First-principles data

1. tetragonal Ti2MoRu (P4/mmm): r2SCAN meta-GGA ε″ (interband, 0.5 eV) 71, ε″ (interband, 0.75 eV) 47, ε″ (interband, 1 eV) 23, ε″ (interband, 1.25 eV) 18, ε″ (interband, 1.5 eV) 15, ε″ (interband, 2 eV) 29
2. tetragonal La2WC2 (P4_2/mnm): r2SCAN meta-GGA ε″ (interband, 0.5 eV) 21, ε″ (interband, 0.75 eV) 36, ε″ (interband, 1 eV) 38, ε″ (interband, 1.25 eV) 26, ε″ (interband, 1.5 eV) 22, ε″ (interband, 2 eV) 19
3. tetragonal Sc4Co3Au (P4/mmm): r2SCAN meta-GGA ε″ (interband, 0.5 eV) 16, ε″ (interband, 0.75 eV) 14, ε″ (interband, 1 eV) 14, ε″ (interband, 1.25 eV) 16, ε″ (interband, 1.5 eV) 15, ε″ (interband, 2 eV) 13
4. orthorhombic Ag2HgSnSe2S2 (Fmm2): r2SCAN+rVV10 ε″ (interband, 0.5 eV) 2.7, ε″ (interband, 0.75 eV) 2.8, ε″ (interband, 1 eV) 2.8, ε″ (interband, 1.25 eV) 2.9, ε″ (interband, 1.5 eV) 3.6, ε″ (interband, 2 eV) 4.7
5. Sc3CoAl3Ge2 (P-62m): r2SCAN meta-GGA ε″ (interband, 3 eV) 19, ε″ (interband, 5 eV) 10
6. hexagonal CoIr (P-6m2): r2SCAN meta-GGA ε″ (interband, 3 eV) 17, ε″ (interband, 5 eV) 7.3
7. tetragonal ScMg2Zn3 (P4/mmm): r2SCAN meta-GGA ε″ (interband, 3 eV) 16, ε″ (interband, 5 eV) 2.6
8. tetragonal ordered Sr0.5Ca0.5SnAs (P4mm): r2SCAN+rVV10 ε″ (interband, 0.5 eV) 3.3, ε″ (interband, 0.75 eV) 2.5, ε″ (interband, 1 eV) 3.9, ε″ (interband, 1.25 eV) 11, ε″ (interband, 1.5 eV) 7.7, ε″ (interband, 2 eV) 9.4
9. rhombohedral PtAu (R-3m): r2SCAN meta-GGA ε″ (interband, 0.5 eV) 54, ε″ (interband, 0.75 eV) 47, ε″ (interband, 1 eV) 33, ε″ (interband, 1.25 eV) 25, ε″ (interband, 1.5 eV) 21, ε″ (interband, 2 eV) 20
10. rhombohedral Ca3Pt7Si2 (R-3m): r2SCAN meta-GGA ε″ (interband, 0.5 eV) 61, ε″ (interband, 0.75 eV) 50, ε″ (interband, 1 eV) 46, ε″ (interband, 1.25 eV) 33, ε″ (interband, 1.5 eV) 23, ε″ (interband, 2 eV) 13
11. tetragonal LaIn2Sn (P4/mmm): r2SCAN meta-GGA ε″ (interband, 0.5 eV) 81, ε″ (interband, 0.75 eV) 54, ε″ (interband, 1 eV) 33, ε″ (interband, 1.25 eV) 29, ε″ (interband, 1.5 eV) 27, ε″ (interband, 2 eV) 19
12. Y2Ni5Cu5 (Pmmm): r2SCAN meta-GGA ε″ (interband, 0.5 eV) 75, ε″ (interband, 0.75 eV) 63, ε″ (interband, 1 eV) 47, ε″ (interband, 1.25 eV) 40, ε″ (interband, 1.5 eV) 32, ε″ (interband, 2 eV) 18